Calculated properties

DFT (r2SCAN) gives the (010) surface of CuCr2O6 (P-1) (ending in half a plane of Cu over O) a sphere-integrated magnetic moment of the topmost copper atoms of 0.32 μB and a sphere-integrated magnetic moment of the topmost chromium atoms of 0.72 μB. r2SCAN+U gives the (001) facet of tokyoite (Ba2MnV2O8(OH)) (2 O termination above Ba) a sphere-integrated magnetic moment of the topmost manganese atoms of 3.33 μB. DFT (r2SCAN) predicts that Cu3Au-type MnPt3 (110) (half a layer of MnPt termination above 2 Pt) has a sphere-integrated magnetic moment of the topmost manganese atoms of 4.30 μB. DFT (r2SCAN) gives trimanganese silicide (001) (No. 59) (Mn termination above Si) a sphere-integrated magnetic moment of the topmost manganese atoms of 3.74 μB. DFT (r2SCAN) gives the (111) surface of EuPdH3 (Pm-3m) (ending in half a plane of Pd over EuH3) a sphere-integrated magnetic moment of the topmost europium atoms of 6.75 μB. DFT (r2SCAN) gives LuTiSi (100) (No. 129) (LuTiSi termination above LuTiSi) a sphere-integrated magnetic moment of the topmost titanium atoms of 0.82 μB. r2SCAN+U predicts that Cs2Fe(SO4)2·6H2O (10-2) (No. 14) (H (out of OH) termination above O, 2 H, H, O (out of OH) and OH) has a sphere-integrated magnetic moment of the topmost iron atoms of 3.43 μB. DFT (r2SCAN) predicts that the (010) surface of Nb3MoO8 (Cm) (ending in Nb3MoO8 over Nb3MoO8) has a sphere-integrated magnetic moment of the topmost molybdenum atoms of 1.51 μB.